DFT results

NiTa3 [#223]
functional: WC
electronic density of states near the Fermi level (within about 0.2 eV): 0.978 states/eV per atom

Cu2GeTe3 [#44], biaxially strained by +2% in the (010) plane
functional: r2SCAN+SOC
electronic density of states near the Fermi level (within about 0.2 eV): 0.171 states/eV per atom
strain-induced change in total energy: 6.891 meV/atom
average in-plane normal stress (+ tensile, − compressive): 1.996 GPa

LaYBi2 [R-3m], +1% biaxial strain in the (10-10) plane, other dimensions held
functional: hybrid DFT (HSE06)
electronic density of states near the Fermi level (within about 0.2 eV): 0.094 states/eV per atom
strain-induced change in total energy: 2.662 meV/atom
average in-plane normal stress (+ tensile, − compressive): 1.239 GPa

Mo3Ru [Immm]
functional: HSEsol+SOC
electronic density of states near the Fermi level (within about 0.2 eV): 0.657 states/eV per atom
average vF: 5.371 10⁵ m/s

SnGe [#186], +1% axial strain in the [0001] direction
functional: DFT-PBEsol
electronic density of states near the Fermi level (within about 0.2 eV): 0.045 states/eV per atom
strain-induced change in total energy: 0.930 meV/atom
uniaxial tensile stress (negative in compression): 1.049 GPa

Al3PtCa [#107]
functional: hybrid DFT (HSE06)
electronic density of states near the Fermi level (within about 0.2 eV): 0.351 states/eV per atom
Voigt–Reuss–Hill shear modulus: 37.07 GPa
polycrystalline Young's modulus (Hill): 96.87 GPa
elastic stiffness constant C11: 129.7 GPa
elastic stiffness constant C12: 37.87 GPa
elastic stiffness constant C13: 72.13 GPa

3R-NbSe2 [R3m], +1% biaxial strain in the (0001) plane
functional: rVV10
electronic density of states near the Fermi level (within about 0.2 eV): 1.032 states/eV per atom
average vF: 2.172 10⁵ m/s
strain-induced change in total energy: 2.506 meV/atom
average in-plane normal stress (+ tensile, − compressive): 1.655 GPa

AlZrZn2 [P4/mmm]
functional: DFT (LDA)
electronic density of states near the Fermi level (within about 0.2 eV): 0.468 states/eV per atom
average vF: 5.852 10⁵ m/s

W4Ta [#166], biaxially strained by +2% in the (11-20) plane, cell otherwise fixed
functional: DFT-PBEsol
electronic density of states near the Fermi level (within about 0.2 eV): 0.393 states/eV per atom
strain-induced change in total energy: 25.32 meV/atom
average in-plane normal stress (+ tensile, − compressive): 12.16 GPa

GaTaHfC [#164]
functional: optB88-vdW
electronic density of states near the Fermi level (within about 0.2 eV): 0.294 states/eV per atom

CaCuPtSi2 [I-4m2], +1.2% biaxial strain in the (001) plane
functional: DFT-PBEsol
electronic density of states near the Fermi level (within about 0.2 eV): 0.438 states/eV per atom
strain-induced change in total energy: 2.221 meV/atom
average in-plane normal stress (+ tensile, − compressive): 1.821 GPa

Ti3Ta3Ge2Si [#189]
functional: DFT-PBEsol
electronic density of states near the Fermi level (within about 0.2 eV): 0.792 states/eV per atom
Voigt–Reuss–Hill shear modulus: 92.94 GPa
polycrystalline Young's modulus (Hill): 238.9 GPa
elastic stiffness constant C11: 300.8 GPa
elastic stiffness constant C12: 122.5 GPa
elastic stiffness constant C13: 140.4 GPa

Mo2WTa3 [#123]
functional: optB88-vdW
electronic density of states near the Fermi level (within about 0.2 eV): 0.688 states/eV per atom

HfFeF6 [#166]
functional: LDA+U
remark: doubtful: the run may have ended in a false, metastable or unconverged electronic or spin state
electronic density of states near the Fermi level (within about 0.2 eV): 0.866 states/eV per atom
spin polarization near the Fermi level: -100 %

CuPtRuTa [#47]
functional: HISS
electronic density of states near the Fermi level (within about 0.2 eV): 0.119 states/eV per atom

NaCsTa2S4 [P-3m1]
functional: DFT (r2SCAN)
electronic density of states near the Fermi level (within about 0.2 eV): 0.092 states/eV per atom

Ru3Al2Si [Cmmm]
functional: DFT (r2SCAN)
electronic density of states near the Fermi level (within about 0.2 eV): 0.560 states/eV per atom

BaIn2O2 [I41/amd], on the lattice of BaAu2O2
functional: PBEsol+U
electronic density of states near the Fermi level (within about 0.2 eV): 0.633 states/eV per atom

OsMn2Si [#47], biaxially strained by +1.2% in the (100) plane
functional: DFT-PBEsol
remark: doubtful
electronic density of states near the Fermi level (within about 0.2 eV): 0.528 states/eV per atom
average vF: 2.656 10⁵ m/s
spin polarization near the Fermi level: 81.84 %
highest spin moment of any atom: 2.708 μB
strain-induced change in total energy: 4.121 meV/atom
average in-plane normal stress (+ tensile, − compressive): 4.819 GPa

PtCaGeSi2 [#107]
functional: hybrid DFT (HSE06)
electronic density of states near the Fermi level (within about 0.2 eV): 0.227 states/eV per atom
Voigt–Reuss–Hill shear modulus: 45.95 GPa
polycrystalline Young's modulus (Hill): 120.5 GPa
elastic stiffness constant C11: 154.9 GPa
elastic stiffness constant C12: 72.81 GPa
elastic stiffness constant C13: 80.72 GPa

TaV2TiSi4 [#25]
functional: hybrid DFT (HSE06)
electronic density of states near the Fermi level (within about 0.2 eV): 0.399 states/eV per atom

Al2PtTi [#123]
functional: hybrid DFT (HSE06)
electronic density of states near the Fermi level (within about 0.2 eV): 0.283 states/eV per atom
average vF: 5.000 10⁵ m/s

TiNbSi2 [Immm]
functional: DFT-PBEsol
electronic density of states near the Fermi level (within about 0.2 eV): 0.482 states/eV per atom
average vF: 5.433 10⁵ m/s
Voigt–Reuss–Hill shear modulus: 69.68 GPa
polycrystalline Young's modulus (Hill): 182.4 GPa
direction-averaged Drude plasma frequency: 5.433 eV
orientation-averaged ρλ product: 10.90 10⁻¹⁶ Ω m²

NbHfSe2Te2 [#164], lattice parameters set to HfTiSe2Te2 values
functional: r2SCAN+D3(BJ)
electronic density of states near the Fermi level (within about 0.2 eV): 0.541 states/eV per atom